First-principles data

crystal, symmetry, system, functional, remark, result
NbW2Si6, Fmmm, "(001) surface, 13.7 Å thin film", PBE, -, density of states within about 0.2 eV of the Fermi energy 0.456 states/eV per atom
BaPtGe, P213, "(001) surface, 10.3 Å film", SCAN, -, density of states within about 0.2 eV of the Fermi energy 0.536 states/eV per atom
CdI2-type FeI2, -, "2D sheet, 2L", LDA, -, density of states within about 0.2 eV of the Fermi energy 1.301 states/eV per atom; electron spin polarization in an energy window around E_F -94.97 %; largest on-site spin moment 3.383 μB
HfSeTe, P3m1, "2D sheet, 2L", vdW-DF2, -, density of states within about 0.2 eV of the Fermi energy 0.183 states/eV per atom
TiNbO4, Cmmm, "(100) surface, 9.9 Å thin film", r²SCAN, -, density of states within about 0.2 eV of the Fermi energy 0.371 states/eV per atom
MnFeTe2, P-3m1, "(10-10) surface, 3.6 Å film", LDA, -, density of states within about 0.2 eV of the Fermi energy 1.333 states/eV per atom; electron spin polarization in an energy window around E_F -55.59 %; largest on-site spin moment 3.967 μB
IrCuAl2, -, "(110) film, about 8 Å thick", rSCAN, -, density of states within about 0.2 eV of the Fermi energy 0.396 states/eV per atom
ZrCuSiAs, P4/nmm, "(100) surface, 5.5 Å film", LDA, -, density of states within about 0.2 eV of the Fermi energy 0.653 states/eV per atom
TiWGe2Si2, F222, "(110) surface, 8.2 Å film", PBE, -, density of states within about 0.2 eV of the Fermi energy 0.578 states/eV per atom
PtNiZn2, -, "slab model of the (110) surface, ~9 Å thick ({101} of the parent tetragonal lattice), outermost Ni replaced by Cu", RPBE, doubtful, density of states within about 0.2 eV of the Fermi energy 0.383 states/eV per atom
hexagonal NiTe, -, "(10-10) surface, 3.4 Å thin film", PBEsol, -, density of states within about 0.2 eV of the Fermi energy 0.669 states/eV per atom
LiC6, P6/mmm, "(10-10) surface, 7.5 Å film", MS2, -, density of states within about 0.2 eV of the Fermi energy 0.256 states/eV per atom
beta-FeB, -, "(001) surface, 4.0 Å thin film", PBEsol, -, density of states within about 0.2 eV of the Fermi energy 0.401 states/eV per atom; electron spin polarization in an energy window around E_F -34.13 %; largest on-site spin moment 2.300 μB
CuAl3, C2/m, "(010) surface, 5.6 Å thin film", PBEsol, doubtful, density of states within about 0.2 eV of the Fermi energy 0.401 states/eV per atom
tetragonal LaC2, I4/mmm, -, r²SCAN, -, density of states within about 0.2 eV of the Fermi energy 0.327 states/eV per atom; mean Fermi speed 7.547 10⁵ m/s
WGeSi, I4mm, "(110) surface, 4.6 Å thin film", rev-vdW-DF2, -, density of states within about 0.2 eV of the Fermi energy 0.896 states/eV per atom
Fe2CoNi, P4/mmm, -, PBEsol, -, density of states within about 0.2 eV of the Fermi energy 1.163 states/eV per atom; mean Fermi speed 2.370 10⁵ m/s; electron spin polarization in an energy window around E_F -75.26 %; largest on-site spin moment 2.721 μB
VNbC2, R-3m, -, PBE, -, density of states within about 0.2 eV of the Fermi energy 0.450 states/eV per atom; mean Fermi speed 4.683 10⁵ m/s
Mo2CSi, Pmn21, "(100) surface, 6.0 Å film", r²SCAN, -, density of states within about 0.2 eV of the Fermi energy 0.422 states/eV per atom
PbSi2Ge3, Imm2, -, PBE, -, density of states within about 0.2 eV of the Fermi energy 0.067 states/eV per atom
TiTaRu2, Fm-3m, -, PBE, doubtful, density of states within about 0.2 eV of the Fermi energy 0.824 states/eV per atom
Pt2Sn3, P63/mmc, -, r²SCAN, -, density of states within about 0.2 eV of the Fermi energy 0.307 states/eV per atom
Hf3CN2, Immm, "(010) surface, 6.9 Å thin film", PBE, -, density of states within about 0.2 eV of the Fermi energy 0.252 states/eV per atom
anti-CdI2-type Ta2C, -, -, rev-vdW-DF2, -, density of states within about 0.2 eV of the Fermi energy 0.229 states/eV per atom; mean Fermi speed 4.634 10⁵ m/s